Q: What does BEEF-vdW on rescaled rev-vdW-DF2 geometries give for Hf in place of one Ni atom 0.3 Å below the Ni/Si-terminated NiSi(111) surface (axes b < a < c, Hf relaxes off the site) (remark: the same calculation in rev-vdW-DF2 missed its lab check on pure metals)?
A: The substitution energy ΔE_sub (Hf source: solid Hf, Ni sink: bulk ferromagnetic Ni) is 0.27 eV.

Q: What does rev-vdW-DF2 give for one Zn atom filling a single Ru vacancy 4.3 Å beneath the Al-terminated (100) facet of RuAl (remark: this method missed its lab check on pure metals)?
A: The substitutional energy of Zn at the Ru site (μ_Zn and μ_Ru from the pure solids) is 0.39 eV.

Q: What does r²SCAN+rVV10 on rescaled rev-vdW-DF2 geometries give for Ti in place of one Si atom 4.5 Å below the Mo/Si-terminated tetragonal MoSi2(110) surface (remark: the same calculation in rev-vdW-DF2 missed its lab check on pure metals)?
A: The substitutional energy of Ti at the Si site (μ_Ti and μ_Si from the pure solids) is 0.86 eV.

Q: What does BEEF-vdW on rescaled rev-vdW-DF2 geometries give for Al in place of one Ti atom 1.0 Å below the Si-terminated C54-TiSi2(111) surface (axes a < b < c) (remark: the same calculation in rev-vdW-DF2 missed its lab check on pure metals; the clean surface is partly reconstructed)?
A: The substitutional energy of Al at the Ti site (μ_Al and μ_Ti from the pure solids) is 1.85 eV and the energy of the impurity at this site relative to the same kind of site 4.7 Å deep (negative means more stable here) is -1.08 eV.

Task: estimate the r²SCAN+rVV10 on rescaled rev-vdW-DF2 geometries result for the Rh(100) slab with a single Sb-for-Rh substitution at 1.8 Å depth (remark: the same calculation in rev-vdW-DF2 missed its lab check on pure metals).
Answer: substitution energy E_sub with SbH3 gas minus 3/2 H2 as the Sb reservoir and solid Rh as the Rh reservoir -1.96 eV and energy of the impurity at this site relative to the same kind of site 3.7 Å deep (negative means more stable here) -0.18 eV

Task: estimate the RPBE on rescaled rev-vdW-DF2 geometries result for Pt substituting for one Ti atom at a depth of 4.2 Å in Al-terminated γ-TiAl(110) (hkl relative to the axes of the 4-atom unit cell) (remark: the same calculation in rev-vdW-DF2 missed its lab check on pure metals).
Answer: substitutional energy of Pt at the Ti site (μ_Pt and μ_Ti from the pure solids) -0.88 eV

Task: estimate the BEEF-vdW on rescaled rev-vdW-DF2 geometries result for B in place of one Co atom 4.1 Å below the Al/Co-terminated CoAl(110) surface (remark: the same calculation in rev-vdW-DF2 missed its lab check on pure metals; run without spin, though it may be magnetic).
Answer: ΔE for host + BH3(g) → host with B replacing one Co + 3/2 H2(g) + Co(s, ferromagnetic) 2.08 eV

Task: estimate the RPBE on rescaled rev-vdW-DF2 geometries result for a single Ru-for-Si substitution in the terminating Si plane of TaSi2(10-12) (Ru moves off-site on relaxation) (remark: the same calculation in rev-vdW-DF2 missed its lab check on pure metals).
Answer: substitutional energy of Ru at the Si site (μ_Ru and μ_Si from the pure solids) 1.66 eV and energy of the impurity at this site relative to the same kind of site 4.2 Å deep (negative means more stable here) 0.10 eV

Task: estimate the r²SCAN+rVV10 on rescaled rev-vdW-DF2 geometries result for Al in place of one Si atom 2.7 Å below the Si-terminated IrSi(011) surface (axes b < a < c) (remark: the same calculation in rev-vdW-DF2 missed its lab check on pure metals).
Answer: substitutional energy of Al at the Si site (μ_Al and μ_Si from the pure solids) 0.06 eV and energy of the impurity at this site relative to the same kind of site 4.5 Å deep (negative means more stable here) -0.25 eV

Q: What does rev-vdW-DF2 give for Ga in place of one Si atom 4.1 Å below the Si-terminated NbSi2(10-12) surface (remark: this method missed its lab check on pure metals)?
A: The substitution energy E_sub with GaH3 gas minus 3/2 H2 as the Ga reservoir and solid Si as the Si reservoir is -0.95 eV.

Task: estimate the r²SCAN+rVV10 on rescaled rev-vdW-DF2 geometries result for one F-for-Si substitution 4.5 Å deep in CoSi2(111) with Si termination (F moves off-site on relaxation) (remark: the same calculation in rev-vdW-DF2 missed its lab check on pure metals; the thin clean slab is slightly more stable with its upper planes slid).
Answer: reaction energy for substituting F for Si, consuming HF(g) and yielding ½ H2(g) and Si(s) 2.94 eV and energy of the impurity at this site relative to the same kind of site 6.1 Å deep (negative means more stable here) -0.19 eV

Task: estimate the rev-vdW-DF2 result for the P_Ni substitutional defect 3.8 Å beneath the Ni-terminated (100) surface of δ-Ni2Si (off-site relaxation of P, indices for a cell with b < a < c) (remark: this method missed its lab check on pure metals; the clean slab may be magnetic).
Answer: ΔE for host + PH3(g) → host with P replacing one Ni + 3/2 H2(g) + Ni(s, ferromagnetic) 0.53 eV

Q: What does r²SCAN+rVV10 on rescaled rev-vdW-DF2 geometries give for the Cu(100) slab with a single Ag-for-Cu substitution at 5.4 Å depth (remark: the same calculation in rev-vdW-DF2 missed its lab check on pure metals)?
A: The substitutional energy of Ag at the Cu site (μ_Ag and μ_Cu from the pure solids) is 0.52 eV.

Task: estimate the r²SCAN+rVV10 on rescaled rev-vdW-DF2 geometries result for Mg in place of one Ir atom 1.8 Å below the Ir(100) surface (remark: the same calculation in rev-vdW-DF2 missed its lab check on pure metals; the real surface reconstructs, unlike this one).
Answer: substitutional energy of Mg at the Ir site (μ_Mg and μ_Ir from the pure solids) -0.78 eV and energy of the impurity at this site relative to the same kind of site 3.8 Å deep (negative means more stable here) -0.11 eV

Task: estimate the BEEF-vdW on rescaled rev-vdW-DF2 geometries result for substitutional H on one Al site 4.7 Å below the Al-terminated θ-CuAl2(001) surface (H sits at the side of the vacancy, whose formation is included) (remark: the same calculation in rev-vdW-DF2 missed its lab check on pure metals).
Answer: substitution energy (H taken from gaseous ½ H2, Al returned to solid Al) 1.47 eV

Task: estimate the rev-vdW-DF2 result for W in place of one Ta atom 2.2 Å below the Ta(110) surface (remark: this method missed its lab check on pure metals).
Answer: substitutional energy of W at the Ta site (μ_W and μ_Ta from the pure solids) -0.15 eV and energy of the impurity at this site relative to the same kind of site 4.6 Å deep (negative means more stable here) 0.06 eV